crystal & system & method & remark & majority-spin V d level center in the VB relative to the VBM [eV] & bottom of the majority-spin V d level in the valence band (above the valence band edge) [eV] & E_top of the majority-spin V d valence-band level, E − E_VBM [eV] & V d level filling (majority spin, valence band) [%] & share on V of the majority-spin V d level in the valence band [%] \\
\hline
Si3Ge (P-4m2) doped with vanadium to 7.5×10²⁰ cm⁻³ (2.08% of the silicon sites) & long-range-ordered alloy, q = 0 dopant with periodic images, nearest neighbors 2 Si and 2 Ge, r2SCAN lattice of the undoped host, site point group mm2, no SOC & r2SCAN & not checked against measurements; another form is close in energy, and other methods may prefer it & -0.58 & -1.29 & -0.23 & 100 & 51 \\
Si:V (Fd-3m, [V] = 7.7×10²⁰ cm⁻³, 1.56% of Si sites) & periodic charge-neutral doping, pristine r2SCAN lattice constants, SOC not included & HSE06 on r²SCAN geometries & not checked against measurements; its carriers are neither clearly free nor bound; the valence band edge is ill-defined & -0.90 & -1.04 & -0.78 & 100 & 34 \\